Simulation summary

Within DFT-PBEsol, the PdNiF6 (10-10) surface in R-3 (4.3 Å film) is found to have a surface energy of 0.66 J/m2.